crystal & symmetry & theory & result \\
\hline
VWMo & No. 38 & DFT (r2SCAN) & V 3d orbital occupancy per atom 3.9; centroid of the occupied V 3d PDOS (E$_F$ = 0) -1.62 eV; W 5d orbital occupancy per atom 5.0; centroid of the occupied W 5d PDOS (E$_F$ = 0) -2.57 eV; Mo 4d orbital occupancy per atom 5.3; centroid of the occupied Mo 4d PDOS (E$_F$ = 0) -2.54 eV \\
SrScS2 & R-3m & DFT (r2SCAN) & average volume per atom 21.8 Å³/atom \\
Ba$_3$Pd$_4$Al$_7$ & No. 12 & DFT (r2SCAN) & average volume of barium atoms by Bader partitioning 28.1 Å³; average volume of palladium atoms by Bader partitioning 30.9 Å³; average volume of aluminum atoms by Bader partitioning 16.2 Å³ \\
CuIn$_2$AsSe$_2$ & No. 119 & r2SCAN+rVV10 & bulk modulus K 63 GPa \\
ZnRhF7 & Imma & DFT (r2SCAN) & energy offset ΔE to the next same-spin valence band 0.00 eV \\
Ti$_3$P$_2$S$_8$ & No. 164 & r2SCAN+rVV10 & ρ × λ (worst axis) 113 ×10⁻¹⁶ Ω m²; degree of transport spin polarisation 100 % \\
MnFe$_3$Ir$_{12}$ & No. 123 & DFT (r2SCAN) & density of states at the Fermi energy 0.79 per eV per atom \\
TlLaTeS & No. 166 & r2SCAN+rVV10 & electron eff. mass (ab plane) 1.6 m0; conduction-band effective mass along c 2.6 m0 \\